Simulation summary

Compound & Case & Functional & Remark & Net spin moment (charge state -1) [μB] & Length of the O atom's shortest bond, to Al (charge state -1) [Å] & Intrinsic atomic orbital (IAO) charge of the O atom (charge state -1) [e] & Largest Hirshfeld spin of one atom, on O (charge state -1) [μB] \\
\hline
interstitial oxygen near the interface between amorphous ZrO2 and the underlying amorphous Al2O3 & interface 1, depth 2.7 Å into a-ZrO2, CN(Al) = 1 and CN(O) = 1 for charge +2, CN(Al) = 3 for charge -2 & HSE06 & one site in one model; its depth differs with its charge & 1 & 1.816 & -0.65 & 0.55 \\